Calculated properties

Formula, Space group, Method, Result, measured
Sc3Cu2Ga, "P4/mmm, no. 123", DFT (r2SCAN), reflectance (450 nm) 40 %; reflectance (550 nm) 46 %; reflectance (633 nm) 51 %; reflectance (650 nm) 50 %, -
HfTi2InN, P4/mmm, DFT (r2SCAN), plasma frequency 1.76 eV; rms Fermi velocity 2.04 ×10⁵ m/s; resistivity times mean free path 34.9 ×10⁻¹⁶ Ω m²; lowest plasma frequency 1.75 eV; highest plasma frequency 1.78 eV; resistivity times mean free path along best axis 34.7 ×10⁻¹⁶ Ω m², -
C15H14FNO4, "Pc, no. 7", r2SCAN+rVV10, volume 9 Å³/atom, -
Zn4InGaO7, "P6_3/mmc, no. 194", GW (G₀W₀@r2SCAN), quasiparticle weight at valence top 0.76; quasiparticle weight at conduction bottom 0.83, -
ThOsSi3, "I4mm, no. 107", DFT (r2SCAN), "electrons per atom (filled shells, Si 3p) 2.6; band centre from the Fermi level (filled shells, Si 3p) -4.05 eV", -
Rb2TiF6, "P6_3mc, no. 186", DFT (r2SCAN), shear modulus 12.1 GPa; Young's modulus 31.1 GPa; Poisson ratio 0.29; density 3.69 g/cm³; hydrostatic bulk modulus 24.6 GPa; universal anisotropy index 0.01, Rb2TiF6 (P-3m1): density 3.6 g/cm³
BaV13O18, P-1, r2SCAN+U, bulk modulus 159 GPa, -
BaCa2Y, P4/mmm, DFT (r2SCAN), formation energy 0.1 eV/atom, -
tetragonal CrB, -, DFT (r2SCAN), field gradient Vzz (Cr) -0.92 ×10²¹ V/m²; field gradient's asymmetry (Cr) 0.80; quadrupole coupling size (Cr) 3.33 MHz; highest NQR line (Cr) 1.83 MHz; field gradient Vzz (B) -0.07 ×10²¹ V/m²; field gradient's asymmetry (B) 0.40, -
Y4NiIr2, "R-3m, no. 166", DFT (r2SCAN), interband ε2 (0.5 eV) 33; interband ε2 (0.75 eV) 27; interband ε2 (1 eV) 24; interband ε2 (1.25 eV) 23; interband ε2 (1.5 eV) 23; interband ε2 (2 eV) 15, -
SrTe2O5, "P2_1/c, no. 14", DFT (r2SCAN), volume 19 Å³/atom, -
Zr2Pd2GaBi, "I-42d, no. 122", DFT (r2SCAN), "electrons per atom (filled shells, Zr 4d) 2.9; band centre from the valence band top (filled shells, Zr 4d) -2.07 eV; electrons per atom (filled shells, Pd 4d) 9.1; band centre from the valence band top (filled shells, Pd 4d) -3.90 eV; electrons per atom (filled shells, Ga 4s) 1.2; band centre from the valence band top (filled shells, Ga 4s) -6.13 eV", -
ScNb4Te8, "P6_3/mmc, no. 194", r2SCAN+rVV10, field gradient Vzz (Sc) -2.29 ×10²¹ V/m²; field gradient's asymmetry (Sc) 0.00; quadrupole coupling size (Sc) 12.2 MHz; highest NQR line (Sc) 2.61 MHz, -
Ta2Mo3, "P4/mmm, no. 123", DFT (r2SCAN), shear modulus 95.2 GPa; Young's modulus 253 GPa; Poisson ratio 0.33; density 13.1 g/cm³; hydrostatic bulk modulus 248 GPa; universal anisotropy index 0.39, -
Ni2VSe4, "P-42m, no. 111", r2SCAN+rVV10, largest spin moment within a sphere 0.95 μB, -
C16H16N4O6S2, "P-1, no. 2", r2SCAN+rVV10, "electrons per atom (filled shells, N 2p) 3.6; band centre from the valence band top (filled shells, N 2p) -6.88 eV; electrons per atom (filled shells, S 3p) 1.5; band centre from the valence band top (filled shells, S 3p) -6.90 eV", -